Calculations on an O atom (in a molecule with no bond to the surface; bonded to H and C; accepting an H bond from O, donating an H bond to O) of intact adsorbed MeOH on a-SiO2 (4.1 OH/nm²) (adsorbate coverage of 0.69 per nm²) with r²SCAN+rVV10 (remark: one small patch, and a learned potential made the glass; the surface is metastable, as it has a lower form) yield a d(O–H) of 0.97 angstrom, a d(O–C) of 1.43 angstrom, a d(H···A) of the H-bond accepted from O of 1.61 angstrom, a H···acceptor distance of the hydrogen bond donated to O of 1.86 angstrom and a height relative to the topmost heavy atom of the surface before adsorption of -0.9 angstrom.